Computed values

crystal, space group, system, functional, remark, result
Ti2Pt2S7Se, #8, -, PBEsol, doubtful: the gap is so narrow that the bands may be inverted, harmonic average of the effective mass of holes over crystal directions 1.402 m_e
Sn2PtS5Se, #156, "uniaxial ε_[0001] = +1%, ε⊥ = 0", LDA, doubtful, harmonic average of the effective mass of holes over crystal directions 1.097 m_e
MgZnGe2O4, #8, -, r2SCAN, -, harmonic average of the effective mass of holes over crystal directions 0.762 m_e; total energy minus that of the Pm configuration in which 50% of pairs are unlike -1.415 meV per atom
Pb2BiNbO6, Pmm2, at 4 GPa, r2SCAN+rVV10, doubtful, harmonic average of the effective mass of holes over crystal directions 1.391 m_e
Ge3N2O3, #36, -, LDA, -, harmonic average of the effective mass of holes over crystal directions 0.930 m_e
Bi5SbSe4Te5, Cm, -1.2% biaxial strain in the (001) plane, PBE+D3(BJ), doubtful: the gap is so narrow that the bands may be inverted, harmonic average of the effective mass of holes over crystal directions 0.192 m_e
Ga4Br7, R-3m, -, LDA, -, harmonic average of the effective mass of holes over crystal directions 1.763 m_e
Rb3Ta2NbO9, #164, -, PBE, doubtful, harmonic average of the effective mass of holes over crystal directions 1.484 m_e
Li2BaSi4, #46, -, r2SCAN+D4, -, harmonic average of the effective mass of holes over crystal directions 0.378 m_e
Hf3Si3N8, #5, -, r2SCAN, doubtful, harmonic average of the effective mass of holes over crystal directions 3.543 m_e
ordered Sr0.5Ca0.5S, #166, -, PBE, -, harmonic average of the effective mass of holes over crystal directions 0.527 m_e; GH 35.26 GPa; Hill-averaged Young's modulus 86.37 GPa; C11 96.26 GPa; C12 27.47 GPa
AlB7P8, #25, -, optB88-vdW, -, harmonic average of the effective mass of holes over crystal directions 0.462 m_e
ordered Si0.5Ge2.5N4, #6, "(001) biaxial strain, ε = +2.4%", PBE+D3, -, harmonic average of the effective mass of holes over crystal directions 1.432 m_e
Be2Zn3S3Se2, #160, -, r2SCAN, -, harmonic average of the effective mass of holes over crystal directions 0.495 m_e
Ga2AlN3, #44, -, LAK, -, harmonic average of the effective mass of holes over crystal directions 0.531 m_e
ScGa2AlN4, #111, "(001) biaxial strain, ε = -1%", PBE, -, harmonic average of the effective mass of holes over crystal directions 1.562 m_e
Ba3SnTi2O9, #123, at 15 GPa, WC, -, harmonic average of the effective mass of holes over crystal directions 1.099 m_e
HfWO5, #107, at 3 GPa, PBEsol, doubtful, harmonic average of the effective mass of holes over crystal directions 1.493 m_e
HfNiSn half-Heusler, -, -, PBE, -, harmonic average of the effective mass of holes over crystal directions 0.548 m_e
RbBr2I, #123, -, TPSS, doubtful, harmonic average of the effective mass of holes over crystal directions 0.158 m_e
anti-CdCl2-type Cs2O, #166, "(0001) biaxial strain, ε = -2.4%", PBE, doubtful, harmonic average of the effective mass of holes over crystal directions 2.754 m_e
ScAlO3, R3c, -, PBEsol, -, harmonic average of the effective mass of holes over crystal directions 1.061 m_e
Zn7S4Se3, #160, -, PBEsol, -, harmonic average of the effective mass of holes over crystal directions 0.357 m_e
ordered Ge1.5Si1.5N4, #159, -, PBEsol, -, harmonic average of the effective mass of holes over crystal directions 1.390 m_e
CrAlO2Cl2, #25, -, rev-vdW-DF2, doubtful, harmonic average of the effective mass of holes over crystal directions 1.029 m_e
ordered Sn0.5Si0.5O2, #166, -, PBEsol, doubtful, harmonic average of the effective mass of holes over crystal directions 3.620 m_e
BaSrHf2O6, Cmmm, -, PBE, doubtful, harmonic average of the effective mass of holes over crystal directions 1.305 m_e
BaSnZr2O6, #25, -, PBEsol, doubtful, harmonic average of the effective mass of holes over crystal directions 2.293 m_e
ordered GaAs0.75P0.25, #8, "(001) biaxial strain, ε = -1%", PBEsol, -, harmonic average of the effective mass of holes over crystal directions 0.142 m_e; total energy per atom referenced to zero strain 2.103 meV per atom; direction-averaged in-plane stress σip (positive for tension) -1.445 GPa
tetragonal PbTiO3, #99, at 16 GPa, PBEsol, doubtful, harmonic average of the effective mass of holes over crystal directions 0.387 m_e
Sc2InGaSe6, #146, -, PBE, doubtful, harmonic average of the effective mass of holes over crystal directions 0.519 m_e
KLaTi2O6, #225, -, LDA (VWN), doubtful, harmonic average of the effective mass of holes over crystal directions 1.203 m_e